With LDA (VWN), we obtain for VAu intermetallic in P4/nmm (at 8 GPa) an electronic DOS in a window of about ±0.2 eV centered on the Fermi energy of 1.373 states/eV per atom, a Fermi-surface average of vF of 2.056 10⁵ m/s, a spin polarization near EF of 3.51 % and a maximum local spin moment of 0.159 Bohr magnetons.